Calculated properties

We ran r²SCAN+rVV10, without spin-orbit coupling, averaged at 300 K, over all directions on TeO3 (space group R32, no. 155) and found that its average hole effective mass is 6.84 m0.